DFT results

[DFT (r2SCAN)] AlSb in F-43m, Ta on Al's site, neutral, 2 unpaired electrons: Ta off-site displacement Δr = 0.01 Å